Computed values

Crystal, Symmetry, System, Method, Average nearest-neighbor outward relaxation at the defect site [angstrom], Displacement d_max of the most displaced host atom [angstrom]
InGa₃S₄, #156, "neutral sulfur vacancy (site 3 of 4), 32-atom simulation cell", PBE+D3(BJ), -0.178, 0.180
Ge₅Si, #8, "neutral silicon vacancy, 30-atom simulation cell", DFT-PBE, -0.281, 0.311